{"compound": "a-InGaZnO₄ (cooling rate 270 K/ps)", "system": "Ga atom (bonded to 4 O; to 5 O without the defect; 2.36 Å from the defect) at an O vacancy (charge 0; the missing O was bonded to 2 In and 1 Ga; nearest metals In at 1.7 Å, In at 2.1 Å, Ga at 2.4 Å, Ga at 3.1 Å and Ga at 3.4 Å)", "method": "DFT (r2SCAN)", "remark": "not checked against measurements; a learned potential made the glass; the structure isn't a minimum in HSE06; with the core hole its sign may differ", "Ga 1s XPS binding energy shift (initial-state approximation) referenced to the mean of all Ga sites in the defect-free film [eV]": 0.52, "Ga 1s binding energy shift in the initial-state approximation, relative to the same atom without the defect [eV]": 0.45}